Crystal	Symmetry	System	Method	Vacuum work function [eV]
FeCoB2(010) surface	Pmc2_1, no. 26	11.8 Å film	PBE	4.60
Ti3N2	R-3c	(0001) surface, 4.8 Å film	PBEsol	4.62